Computed values

compound & symmetry & theory & cell volume per atom [Å³/atom] \\
\hline
Ba8Sb3As & No. 38 & r2SCAN+SOC & 42.4 \\
CaC4Se4 & No. 141 & r²SCAN & 27.4 \\